the second intermediate in the aqueous cleavage of the Ge-Ge bond of GeH2(OH)-GeH3 (a cluster model of germanium) by F⁻ with NH4⁺ (3 further explicit waters, etchant at 1 mol/L, its parts already together, associative path; at this point: with the bond broken and a new group on the center) was studied in B3LYP-D4/C-PCM, where its length of the Ge–Ge bond to the leaving group equals 4.326 Å, its interatomic distance between Ge and F in the new bond equals 1.811 Å and its angle between the newly bound group and the leaving group at the reaction center equals 84 deg.
a normal Al-O bond near the interface of a-Al₂O₃ on a MoS₂ monolayer (2.1 Å into the amorphous Al2O3 from interface 1, total charge 0, reaction: Al-O + H2 → Al-H + H-O) was studied in r²SCAN+rVV10 (remark: one path at one site in one model; may include a change elsewhere in the stack; the end differs between HSE06 and r2SCAN; not checked against measurements), where its final-state energy relative to the isolated neutral site and gas-phase H₂ equals 2.06 eV.
An O atom (bonded to 3 In and 1 Ga; 3.34 Å from the defect) at an O vacancy holding two H (charge +2; as one H on metal and a hydroxyl; the missing O was bonded to 2 Ga and 1 Zn; nearest metals Ga at 1.8 Å, Ga at 1.9 Å, Zn at 2.6 Å, Ga at 2.9 Å and Ga at 3.7 Å) in amorphous In-Ga-Zn oxide (In:Ga:Zn = 1:4:1) was studied in LAK on r²SCAN geometries (remark: such values missed their lab check; a learned potential made the glass), where its ¹⁷O C_Q equals -2.39 MHz.
S on O's site next to S on O's site in alpha-quartz SiO2 (P3221) (in its lowest form at each charge) was studied in HSE06 (remark: not checked against measurements), where its (2+/+) double donor level above the valence band equals 1.52 eV.
Within r2SCAN, an O atom (bonded to 3 Ga; 3.31 Å from the defect) at an O vacancy (charge +2; the missing O was bonded to 1 In and 1 Ga; nearest metals In at 2.3 Å, Zn at 2.9 Å, Ga at 3.1 Å, In at 3.2 Å and In at 3.3 Å) in amorphous InGaZnO₄ cooled from the melt at 3 K/ps (remark: not checked against measurements; a learned potential made the glass; includes a lasting rearrangement of the glass; without the cell's charged background, about 0.2 eV higher per unit of positive charge; with the core hole its sign may differ) is found to have an O 1s binding energy shift without final-state effects, relative to the O average in the defect-free film of 0.26 eV and an initial-state chemical shift of the O 1s XPS binding energy from the same atom's defect-free value of 0.02 eV.
Mo(Si) in 4H-SiC (4H polytype, charge +1, spin 1/2, on the quasi-cubic site of Si, about Cs symmetry, nucleus: Mo with 4 C at 1.97 to 2.01 Å, part of the defect and with the most spin) was studied in r²SCAN on HSE06 geometries (remark: not checked against measurements), where its ⁹⁵Mo nuclear quadrupole coupling constant equals -4.79 MHz.
An ordered monolayer of the phosphonic acid C6H7O3P (R-PO(OH)2 → RPO3H* + H*, R = phenyl, H* on a surface anion) on clean GaN(101̄0) surface was studied in rev-vdW-DF2 (remark: not checked against measurements; a small difference, which magnifies errors; at one density or more, protons moved, so the layer isn't quite the equation's product), where its ΔE_rxn per additional molecule for a coverage change from 2.43 to 3.04 nm⁻² (exothermic if negative) equals -5.9 eV and its ΔE_rxn per additional molecule for a coverage change from 3.04 to 4.06 nm⁻² (exothermic if negative) equals -2.0 eV.
Within RPBE on rescaled r²SCAN geometries, an excess hydrogen atom in a-Ti₄₂C₁₇N₄₁ (mean across simulation boxes, uncorrected for zero-point motion) (remark: not checked against measurements; a learned potential made the glass) is found to have a ΔE_sol per atom from H₂(g) at the lowest-energy site of -0.32 eV.
diffusion of the pair of substitutional Si and a vacancy on Ru sites along the Σ5 (210)[001] symmetric tilt grain boundary in CsCl-type RuAl was studied in RPBE (remark: not checked against measurements), where its migration energy barrier in the [001] direction equals 2.40 eV.
Within HSE06 on r²SCAN geometries, an O atom (bonded to 3 Ga; 3.78 Å from the defect) at interstitial H (charge +1; as a hydroxyl; nearest metals Ga at 2.4 Å, Ga at 2.5 Å, Ga at 2.6 Å, Ga at 3.0 Å and Ga at 3.4 Å) in amorphous In-Ga mixed oxide with a molar In-to-Ga ratio of 1:5 (remark: such values missed their lab check; a learned potential made the glass) is found to have a ¹⁷O C_Q of 4.98 MHz.
Within CCSD(T)//ωB97X-D3(BJ), the reaction of MoOF₄ with H₂O₂ to form MoO(OOH)F₃ and HF in the gas phase (remark: the same calculation in ωB97M-V missed its lab check on activation energies; its basis overbinds saddles with such heavy atoms, so the barrier is probably too low) is found to have an enthalpy barrier at 298 K with respect to the free reactants on the singlet potential energy surface of 24.3 kJ mol⁻¹.
The etch step *In + *OH + HF(g) → *In-F + H2O(g) (HF turning OH into H2O; once the site has reacted with 1 HF) on pristine bixbyite In₂O₃(111) (cell area 1.78 nm²) was studied in HSE06-D3(BJ)//r²SCAN+rVV10 (remark: not checked against measurements), where its energy of adsorption before reaction (negative = favourable) equals -1.18 eV, its overall reaction energy (isolated reactants to isolated products) equals -0.13 eV, its adsorbed product complex energy with respect to the isolated reactants equals -0.50 eV and its desorption energy of the gas-phase product equals 0.38 eV.